Computed values

When a neutral platinum vacancy defect (next to 6 In and 3 Y) in YPtIn in #157 (27-site supercell) is calculated with DFT (r2SCAN), the density of states within about 0.4 eV of the Fermi level is 0.539 states/eV per atom.

We ran PET-OMat-S (machine-learned potential) on HfTiSi4 in #22 (remark: without LO-TO splitting) and found that its highest zone-center phonon is 384 cm⁻¹.

When lanthanum incorporated on the platinum sublattice in HfPtSe4 in #164 (1 out of 4) is calculated with rev-vdW-DF2 (remark: doubtful: it includes the strain energy of another functional's geometry), the substitution energy is -2.05 eV.

We ran PBE+D3(BJ) on ZnGa2S4 in #166 and found that its hole mass (harmonic mean over directions) is 0.854 m_e.

We ran DFT (PBEsol) on a fcc Co(110) slab (6.1-Å-thick slab) and found that its magnetic moment is 1.75 μB per atom.

We ran DFT (r2SCAN) on phosphorus incorporated on the carbon sublattice in HfZrC2 in #166 (1 out of 14) and found that its substitution energy is 0.21 eV.

When a CoAg(11-20) slab in #166 (4.0-Å-thick slab) is calculated with DFT (PBEsol), the calculated band gap is 0.00 eV.

We ran DFT (LDA) on InGaSb2 in #8 and found that its lattice constant a is 14.65 Å, its lattice constant b is 4.422 Å, its lattice constant c is 12.55 Å and its β of the conventional cell is 115.2 °.

When a 2D sheet of chloromagnesite (MgCl2) (4L) is calculated with r²SCAN+D4, the ionization energy is 8.44 eV.

When P substituting for C in zinc-blende GeC in F-43m (25% P) is calculated with DFT (r2SCAN), the lattice constant a is 4.806 Å, the mean distance from the doped site to its 4 nearest neighbours is 2.317 Å and the change in volume per atom is 16.21 %.

We ran PBE+D3 on a neutral oxygen vacancy defect (site 1 of 3) in GeSi2O6 in #5 (36-atom supercell, referenced to the pure elements) (remark: doubtful: it includes the strain energy of another functional's geometry) and found that its formation energy is 4.07 eV.

When Nb2AsP in #44 (-0.75% biaxial strain in the (001) plane, {001} in the parent tetragonal cell) is calculated with rev-vdW-DF2, the density of states within about 0.4 eV of the Fermi level is 0.285 states/eV per atom.